Computed values

Ag3Mn(NO3)F6 [P1, #1] by r2SCAN (remark: the magnetic order is undecided) => site magnetic moment (max.) 2.46 Bohr magnetons, magnetisation μ_0M 0.19 T, ferromagnetic stabilization energy relative to the lowest competing magnetic order -1 meV per magnetic atom
calcium metagermanate perovskite [Pnma, #62] by r2SCAN => ε_elec from r2SCAN 4.08
RbAgSnBi2 [C2/m] by r2SCAN => ρ 6.84 g/cm^3, signed distance to the hull of all other phases (positive above) 57 meV/atom, cohesive energy per atom 2.45 eV/atom, density of states at the Fermi level 0.25 per eV per atom
TlYNbO2 [P3, #143] by r2SCAN => volume 18.4 Å^3/atom
W3Ni [Ibam] by r2SCAN => total magnetic moment per atom 0.00 μB per atom
BeNiAlO4 [Pnma, #62] by r²SCAN+U => enthalpy of formation -2.41 eV/atom
OsNbO4 [P21/c, #14] by r2SCAN => enthalpy of formation -1.96 eV/atom
CuBS2 [P-4m2] by r2SCAN => shear modulus G 67.7 GPa, Young's modulus E 171 GPa